Calculated properties

We ran r²SCAN on Ruddlesden–Popper Ba₃Zr₂O₇ and found that its ion-clamped dielectric constant is 4.27, its lowest optic-mode frequency ω_opt,min is 67 1/cm and its highest phonon frequency at Γ with the non-analytical term correction is 678 1/cm.